[ωB97M-V//ωB97X-D3(BJ)] Fe(OH) + O⁺ dissociation channel of isolated FeO(OH)⁺ (remark: not checked against measurements; the double hybrid and the other functionals disagree; a ground state's spin is unsure): dissociation energy at 0 K = 8.38 eV
[r2SCAN on HSE06 geometries] α-quartz silica in #154, Mg-C pair (Mg(Si)–C(O)), charge 0, spin 1, about C1 symmetry, nucleus: C with 1 O at 1.35 Å and 1 Si at 1.84 Å, part of the defect and with the most spin (remark: the ground state is unsure; in a test radical the isotropic part was over 25% off the all-electron value): carbon-13 contact hyperfine coupling = 253 MHz, dipolar part of the ¹³C hyperfine interaction, (A∥ − A_iso)/2 = -40.1 MHz